Computed values

Q: What does SevenNet-0 (machine-learned potential) give for ScInGa2O6 (space group P-3m1, trigonal)?
A: The V/N is 11.7 Å³/atom.

Q: What does PBE give for AlNbTe2 (space group P-3m1, trigonal)?
A: The V/N is 24.1 Å³/atom.

Task: estimate the PET-OMAD-S (machine-learned potential) result for Pb4SSe2Te (space group C2/m, monoclinic).
Answer: V/N 28.9 Å³/atom

Q: What does Tersoff (force field) give for Ge2Si (space group P3m1, trigonal)?
A: The V/N is 21.7 Å³/atom.